Simulation summary

Q: What does r2SCAN+rVV10 give for C₇H₉Cl₂GaN (C2/m)?
A: The N 2p PDOS per atom integrated over occupied states is 3.3, the mean energy of the filled nitrogen 2p states measured from the valence band edge is -4.90 eV, the H 1s PDOS per atom integrated over occupied states is 0.7, the mean energy of the filled hydrogen 1s states measured from the valence band edge is -4.82 eV, the Ga 4s PDOS per atom integrated over occupied states is 1.0 and the mean energy of the filled gallium 4s states measured from the valence band edge is -5.96 eV.